When O adatom on the Ru(0001) surface with an initial O areal density of 13.8 nm⁻² (1.02 nm² cell) is calculated with rev-vdW-DF2, the Bader charge on the adsorbate (net) is -0.73 e, the work function change upon adsorption, ΔΦ is -0.03 eV and the highest harmonic vibrational frequency of the adsorbate is 553 cm-1.